First-principles data

DFT-PBEsol gives Mg1 Pb1 Sn2 Te4 (space group P2/m, No. 10) a lowest optical phonon at the zone centre (negative if imaginary) of 32.82 cm⁻¹.
PET-OMat-S (machine-learned potential) predicts that In1 N2 Sc1 (space group P4/nmm, No. 129) has a lowest optical phonon at the zone centre (negative if imaginary) of 109.4 cm⁻¹.
DFT-r2SCAN gives Sn5STe4 (space group R-3m) a lowest optical phonon at the zone centre (negative if imaginary) of -68.10 cm⁻¹.
DFT-r2SCAN gives Br2 H1 K1 (space group R-3m, No. 166) ([1-100] axis strained uniaxially by -2.4%) a lowest optical phonon at the zone centre (negative if imaginary) of 54.21 cm⁻¹.
DFT-PBEsol predicts that C2 Cu1 Li1 V4 (space group P-6m2, No. 187) has a lowest optical phonon at the zone centre (negative if imaginary) of 45.52 cm⁻¹, a resistivity from phonons at 300 K (in the basal plane) of 50.68 μΩ cm, a resistivity from phonons at 300 K (along c) of 54.06 μΩ cm, an electron-phonon coupling constant λ of 0.616 and an electrons' mean free path at 300 K of 2.628 nm.
DFT-PBEsol predicts that Ga4Al2PSb5 (space group P3m1) has a lowest optical phonon at the zone centre (negative if imaginary) of 29.47 cm⁻¹.
DFT-PBEsol gives RbK2I3 (space group P-3m1) a lowest optical phonon at the zone centre (negative if imaginary) of 40.10 cm⁻¹, a mean electronic relative permittivity of 2.924, a long-wavelength refractive index (mean over directions) of 1.710 and a birefringence (extraordinary less ordinary index) of 0.002.
SOGGA11 predicts that Be1 H1 Sb1 Sr1 (space group P3m1, No. 156) ([0001] axis strained uniaxially by +3%) has a lowest optical phonon at the zone centre (negative if imaginary) of 106.1 cm⁻¹.
DFT-r2SCAN gives scandium oxide (space group C2/m, No. 12) a lowest optical phonon at the zone centre (negative if imaginary) of 104.3 cm⁻¹.
rev-vdW-DF2 gives Hf1 Mo1 S3 Te1 (space group P3m1, No. 156) a lowest optical phonon at the zone centre (negative if imaginary) of 24.02 cm⁻¹.
DFT-PBEsol gives OsRuFe2P8 (space group C2/m) (+2% uniaxial strain along [001], other dimensions held) a lowest optical phonon at the zone centre (negative if imaginary) of 119.6 cm⁻¹.
vdW-DF3-opt2 gives Y2AsN (space group P4/mmm) a lowest optical phonon at the zone centre (negative if imaginary) of -170.2 cm⁻¹.